Calculated properties

Crystal  System  Method  Shortest As-Ni distance from the solute [Å]  Shortest As-Si distance from the solute [Å]  Bader charge of the As solute [e]  Voronoi volume of the As solute [Å³]
As_Si substitutional defect at the (101) twin boundary in MnP-type NiSi  solute at its minimum-energy site, area per solute 1.01 nm²  r²SCAN  2.28  2.77  -0.08  14.1